ordered Ba0.75Ca0.25Mg2 (R3m) | DFT (r2SCAN) | average Bader volume of Ba: 33.6 Å³ | average Bader volume of Ca: 19.7 Å³ | average Bader volume of Mg: 33.9 Å³
AlAu3Ca3 (C2/m) | DFT (r2SCAN) | average Bader volume of Ca: 14.9 Å³ | average Bader volume of Au: 37.2 Å³ | average Bader volume of Al: 12.0 Å³
CNb3Zn3 (Fd-3m) | DFT (r2SCAN) | volume-normalised absorption cross-section of a small spherical particle in water over 400–700 nm: 13 μm²/μm³ | volume-normalised absorption cross-section of a small spherical particle in water over 700–1350 nm: 4.8 μm²/μm³
BiOSe2Te (P4/nmm) | DFT (r2SCAN) | reflectivity (450 nm): 48 % | reflectivity (550 nm): 50 % | reflectivity (633 nm): 53 % | reflectivity (650 nm): 55 %
TiV (P4/nmm) | DFT (r2SCAN) | average Bader volume of Ti: 14.6 Å³ | average Bader volume of V: 17.1 Å³
CLaNNi (P4/nmm) | DFT (r2SCAN) | La 5d contribution to N(E_F) in states per eV per La atom: 0.33 | La 4f contribution to N(E_F) in states per eV per La atom: 0.093 | Ni 3d contribution to N(E_F) in states per eV per Ni atom: 0.46 | C 2p contribution to N(E_F) in states per eV per C atom: 0.25 | N 2p contribution to N(E_F) in states per eV per N atom: 0.11
Pt4Rh4Sn (I4/mmm) | DFT (r2SCAN) | volume-normalised absorption cross-section of a small spherical particle in water over 400–700 nm: 12 μm²/μm³ | volume-normalised absorption cross-section of a small spherical particle in water over 700–1350 nm: 2.9 μm²/μm³
CrSi2 (Fddd) | r²SCAN shifted to the HSE06 gap | refractive index for 589 nm light polarised parallel to the a-axis: 5.85 | n_b(589 nm): 4.71 | refractive index along the c axis at 589 nm: 4.75; vs experimental value: CrSi2 (P6222): refractive index 0.946 (at 163.1 nm, polycrystalline film, synchrotron ellipsometry)